DFT results

Q: What does r²SCAN give for LaIn (space group Cmcm, no. 63)?
A: The ΔE<sub>f</sub> is -0.64 eV per atom.

Q: What does r2SCAN+rVV10 give for TlTaS<sub>4</sub> (space group C2/c, no. 15)?
A: The ΔE<sub>f</sub> is -0.74 eV per atom.

Q: What does r²SCAN give for RhGe<sub>13</sub>Si<sub>17</sub>P (space group Pm, no. 6)?
A: The ΔE<sub>f</sub> is -0.01 eV per atom.

Task: estimate the r2SCAN+rVV10 result for Rb<sub>2</sub>RuBr<sub>4</sub>Cl<sub>2</sub> (space group C2/m, no. 12).
Answer: ΔE<sub>f</sub> -1.27 eV per atom

Q: What does r²SCAN give for Cu<sub>6</sub>Au<sub>5</sub>Zn (space group Immm, no. 71)?
A: The ΔE<sub>f</sub> is -0.07 eV per atom.

Task: estimate the r2SCAN+rVV10 result for Tl<sub>4</sub>La<sub>3</sub>InS<sub>8</sub> (space group R-3m, no. 166).
Answer: ΔE<sub>f</sub> -1.44 eV per atom

Task: estimate the r2SCAN+U result for MgMn<sub>2</sub>(BO<sub>3</sub>)<sub>2</sub> (space group R-3, no. 148).
Answer: ΔE<sub>f</sub> -2.55 eV per atom

Task: estimate the r²SCAN result for Cu<sub>7</sub>Zn<sub>2</sub> (space group P-62m, no. 189).
Answer: ΔE<sub>f</sub> -0.03 eV per atom

Q: What does r²SCAN give for Ca(BF4)2 (space group C2/m)?
A: The ΔE<sub>f</sub> is -3.42 eV per atom.

Q: What does r2SCAN+rVV10 give for CsTl2PBr6 (space group R3m)?
A: The ΔE<sub>f</sub> is -0.88 eV per atom.

Task: estimate the r2SCAN+rVV10 result for Pr4N2Te3 (space group Pnma).
Answer: ΔE<sub>f</sub> -1.76 eV per atom

Task: estimate the r2SCAN+U result for FeOF (space group I4<sub>1</sub>/a, no. 88).
Answer: ΔE<sub>f</sub> -2.11 eV per atom

Q: What does r²SCAN give for Rh<sub>3</sub>Pd<sub>2</sub>Pt<sub>4</sub> (space group C2/m, no. 12)?
A: The ΔE<sub>f</sub> is 0.00 eV per atom.

Q: What does r²SCAN give for BaIrAl (space group Pnma, no. 62)?
A: The ΔE<sub>f</sub> is -0.49 eV per atom.

Q: What does r²SCAN give for Na<sub>5</sub>CuO<sub>4</sub> (space group P4/nmm, no. 129)?
A: The ΔE<sub>f</sub> is -1.27 eV per atom.

Q: What does r²SCAN give for La<sub>3</sub>Zn<sub>8</sub>Al<sub>3</sub> (space group Immm, no. 71)?
A: The ΔE<sub>f</sub> is -0.39 eV per atom.

Q: What does r2SCAN+rVV10 give for Ce<sub>4</sub>B<sub>4</sub>I<sub>5</sub> (space group C2/m, no. 12)?
A: The ΔE<sub>f</sub> is -1.21 eV per atom.

Q: What does r²SCAN give for BaRhIrGe<sub>2</sub> (space group I-4m2, no. 119)?
A: The ΔE<sub>f</sub> is -0.77 eV per atom.

Task: estimate the r²SCAN result for MoSn<sub>2</sub> (space group P6<sub>2</sub>22, no. 180).
Answer: ΔE<sub>f</sub> 0.06 eV per atom

Q: What does r²SCAN give for BaSrAgAu (space group F-43m, no. 216)?
A: The ΔE<sub>f</sub> is -0.48 eV per atom.

Task: estimate the r²SCAN result for Y<sub>3</sub>Ir<sub>2</sub>Si<sub>3</sub> (space group Cmcm, no. 63).
Answer: ΔE<sub>f</sub> -1.07 eV per atom

Q: What does r²SCAN give for VAl<sub>10</sub> (space group Fd-3m, no. 227)?
A: The ΔE<sub>f</sub> is -0.10 eV per atom.

Task: estimate the r²SCAN result for rhombohedral AuCrS2 (space group R3m, #160).
Answer: ΔE<sub>f</sub> -0.58 eV per atom

Q: What does r2SCAN+U give for SrMgMn(PO4)2 (space group P-1)?
A: The ΔE<sub>f</sub> is -2.87 eV per atom.